First-principles data

* InCs2Br5 (space group I4mm): r²SCAN energy of formation -1.7 eV per atom
* InAu2Sr (space group P6_3/mmc): MACE-MPA-0 (machine-learned potential) energy of formation -0.6 eV per atom
* CeRu2P2 (space group I4/mmm): BLYP (remark: doubtful: it includes the strain energy of another functional's geometry) energy of formation -0.8 eV per atom
* BaSrMg2In6 (space group C222): MS0 energy of formation -0.4 eV per atom
* Tl6AsPO8 (space group P3): HSE06 energy of formation -1.4 eV per atom
* In3HfSc2 (space group P4/mmm): PBEsol energy of formation -0.4 eV per atom
* BiLa4AsSe2 (space group P2/m): r²SCAN energy of formation -1.9 eV per atom
* BiCdRbBr6 (space group P312): LAK (remark: doubtful: it includes the strain energy of another functional's geometry) energy of formation -1.3 eV per atom